Computed values

Calculations on tungsten(VI) oxytetrafluoride (I4) with r²SCAN and r²SCAN+rVV10 (remark: signs depend on the cell's orientation) yield an ionic contribution to the Pockels coefficient r33 of 6.74 pm/V, an ionic contribution to the Pockels coefficient r13 of 0.90 pm/V, an ionic contribution to the Pockels coefficient r51 of -0.03 pm/V and an ionic contribution to the Pockels coefficient r41 of 0.03 pm/V.